{"compound": "clean (0001) facet of Ru", "system": "reaction CoCp(CO)2 → C7H4CoO2* + H* (by C-H scission; CoCp(CO)2 = dicarbonyl(cyclopentadienyl)cobalt) at a full inhibitor layer of butanethiol (bound by BuSH → C4H9S* + ½ H2; 5.7 per nm²), cell footprint 1.57 nm²", "method": "optB88-vdW//r²SCAN+rVV10", "remark": "not checked against measurements; a higher saddle may lie on the way; an unconfirmed saddle; the inhibitors move aside, over an unknown barrier", "transition-state energy relative to the separated reactants [eV]": 2.72, "energy barrier with respect to the adsorbed state [eV]": 3.24, "TS energy on the inhibited surface relative to that on the uninhibited surface, each at its best site [eV]": 5.14}